Computed values

- KSrBr3 [Cmcm], Se dopant on a Br site (next to 2 K and 2 Sr), 1/18 substitution: PBEsol+D3(BJ) net spin moment of the cell 1 μB, largest spin moment on one atom 0.354 μB
- In2GaSe2S [P3m1], neutral In vacancy (next to 1 Ga and 3 S), 36-atom cell: TASK (remark: doubtful: the moment doesn't fit the electron count, so bands are partly filled on this k-mesh) net spin moment of the cell 0.875 μB, largest spin moment on one atom 0.075 μB